reaction Ru(dmpd)2* → Ru(dmpd)* + dmpd* on Ru(0001) precovered with 7.5 NH per nm², 1.59 nm² cell, dmpd: 2,4-dimethylpentadienyl
functional: rev-vdW-DF2
remark: the layer has a lower arrangement that the search missed; the saddle has no imaginary mode on a rigid slab; the saddle is mainly another motion than the bond's breaking
breaking Ru-C bond distance at the TS: 2.67 Å
net adsorbate charge at the transition state from Bader analysis: -0.27 e
E$_{ZPE}$(TS) − E$_{ZPE}$(IS): -0.13 eV

reaction Ru(EtCp)* → Ru* + (EtCp)* on Al/Ru-terminated RuAl(110)
functional: rev-vdW-DF2
remark: DFT didn't follow the whole path
breaking Ru-C bond distance at the TS: 2.27 Å
ν‡ (magnitude of the imaginary frequency, fixed slab): 64 cm⁻¹
net adsorbate charge at the transition state from Bader analysis: -0.76 e
E$_{ZPE}$(TS) − E$_{ZPE}$(IS): -0.06 eV